Simulation summary

Compound & Symmetry & Theory & Result \\
\hline
tetragonal Fe$_2$MnGa & I4/mmm & DFT (r2SCAN) & imaginary part of the interband dielectric function at 3 eV 12; imaginary part of the interband dielectric function at 5 eV 6.7 \\
WRuP & Pnma & DFT (r2SCAN) & imaginary part of the interband dielectric function at 0.5 eV 43; imaginary part of the interband dielectric function at 0.75 eV 27; imaginary part of the interband dielectric function at 1 eV 23; imaginary part of the interband dielectric function at 1.25 eV 27; imaginary part of the interband dielectric function at 1.5 eV 36; imaginary part of the interband dielectric function at 2 eV 27 \\
Sr2Ni2Ir & Immm & DFT (r2SCAN) & imaginary part of the interband dielectric function at 3 eV 10; imaginary part of the interband dielectric function at 5 eV 4.9 \\
orthorhombic TaNb$_{14}$Ir & Cmmm & DFT (r2SCAN) & imaginary part of the interband dielectric function at 0.5 eV 98; imaginary part of the interband dielectric function at 0.75 eV 40; imaginary part of the interband dielectric function at 1 eV 29; imaginary part of the interband dielectric function at 1.25 eV 30; imaginary part of the interband dielectric function at 1.5 eV 27; imaginary part of the interband dielectric function at 2 eV 24 \\
monoclinic Au$_8$Zn$_2$Sb & C2/m & DFT (r2SCAN) & imaginary part of the interband dielectric function at 3 eV 8.3; imaginary part of the interband dielectric function at 5 eV 4.8 \\
rhombohedral ScMg$_8$Pd$_6$ & R$\bar{3}$ & DFT (r2SCAN) & imaginary part of the interband dielectric function at 3 eV 8.4; imaginary part of the interband dielectric function at 5 eV 3.0 \\
orthorhombic ReIr$_2$ & Cmcm & DFT (r2SCAN) & imaginary part of the interband dielectric function at 0.5 eV 56; imaginary part of the interband dielectric function at 0.75 eV 42; imaginary part of the interband dielectric function at 1 eV 43; imaginary part of the interband dielectric function at 1.25 eV 48; imaginary part of the interband dielectric function at 1.5 eV 52; imaginary part of the interband dielectric function at 2 eV 35 \\
tetragonal TaFe$_9$Al$_2$ & P4/mmm & DFT (r2SCAN) & imaginary part of the interband dielectric function at 3 eV 16; imaginary part of the interband dielectric function at 5 eV 7.6 \\